DFT results

At the DFT-r2SCAN level, cleavage on the (110) plane of Ir (Fm-3m) (cut between atomic planes 1.36 Å apart) shows a bonds cut per unit area of the cleavage plane of 57.4 per nm² and a P-wave modulus perpendicular to the plane of 721 GPa.
At the DFT-r2SCAN level, cleavage on the (001) plane of TiSi (Pnma) (FeB-type structure, axes b < c < a, cut between atomic planes 1.28 Å apart, with Ti outermost on both sides) shows a bonds cut per unit area of the cleavage plane of 33.8 per nm² and a P-wave modulus perpendicular to the plane of 324 GPa.
At the DFT-r2SCAN level, cleavage on the (10-11) plane of MoP (P-6m2) (WC-type structure, cut between atomic planes 1.75 Å apart, with Mo outermost on one side and P on the other) shows a bonds cut per unit area of the cleavage plane of 21.9 per nm² and a P-wave modulus perpendicular to the plane of 461 GPa.
According to DFT-r2SCAN, decohesion between adjacent (0001) planes in Sc (P6_3/mmc) (cleaved between atomic layers spaced 2.59 Å apart) (remark: a lower, probably false magnetic state was set aside) has a bonds cut per unit area of the cleavage plane of 31.2 per nm² and a P-wave modulus perpendicular to the plane of 97 GPa.
At the DFT-r2SCAN level, decohesion between adjacent (110) planes in IrO2 (P4_2/mnm) (rutile form, two oxygen-terminated surfaces, layer spacing at the cut 0.74 Å before cleavage) (remark: may be of another magnetic state) shows a bonds cut per unit area of the cleavage plane of 10.0 per nm² and a P-wave modulus perpendicular to the plane of 539 GPa.